Task: estimate the DFT (PBE) result for Si5 Sn7 in P3m1, no. 156.
Answer: volume 29.3 Å³ per atom

Task: estimate the DFT (PBE) result for N2 Ta1 W1 in P3m1, no. 156.
Answer: density of states within about 0.4 eV of the Fermi level 0.380 states/eV per atom

Task: estimate the DFT (PBEsol) result for Co1 Ni1 Si4 in P4/mmm, no. 123 (at 6 GPa).
Answer: lowest optical phonon at the zone centre (negative if imaginary) 192.1 cm⁻¹

Q: What does vdW-DF-cx give for Co1 Cu2 in I4/mmm, no. 139?
A: The volume is 11.2 Å³ per atom.